We ran ωB97M-V//r2SCAN+rVV10 on the reaction C5HF6O2* + H2 → Hhfac + H* at a full inhibitor layer of hexafluoroacetylacetone (enol) (bound by Hhfac + OH* → C5HO2F6* + H2O; 0.7 per nm²) on SiOCH model surface of methylated a-SiO2 (2.8 Si-CH3/nm², 1.4 OH/nm²) (lateral cell area: 1.45 nm²) (remark: r2SCAN+rVV10 missed its lab check on layers' densities and losses; one patch of a glass that a learned potential made; the slab may have a lower form) and found that its ETS − EIS, with the adsorbed state as initial state (IS) is 1.93 eV, its ΔE‡ relative to the separated reactants is 1.87 eV, its adsorbed-product state energy with respect to the isolated reactants is 0.44 eV, its ΔE_rxn (separated reactants → separated products) is 1.08 eV and its ΔE_des (gaseous product) is 0.64 eV.

We ran HSE06-D3(BJ)//r2SCAN+rVV10 with a ωB97M-V cluster correction on the etch step (*Si)2(*SiI)SiI + HI(g) → (*Si)(*SiI)SiI2 + *SiH (HI breaking the Si-Si back bond) on (2×1)-reconstructed Si(100) surface with each dimer atom capped by a single I (periodic slab with a lateral area of 1.18 nm²) (remark: r2SCAN+rVV10 missed its lab check on barriers; a lower path may exist; includes the strain of a crowded layer) and found that its E(TS) − E(adsorbed reactants) is 3.04 eV, its saddle-point energy relative to the separated-reactant asymptote is 2.80 eV, its Ea,rev is 1.72 eV and its largest energy rise from any state to a later one on the reaction profile (overall barrier) is 3.04 eV.